Computed values

According to PBE, MgTiSnO5 (Cmc21) has a CBM effective mass of 1.35 mₑ. At the WC level, YScAlN₃ (Pmmm, No. 47) (remark: doubtful) shows a CBM effective mass of 0.31 mₑ.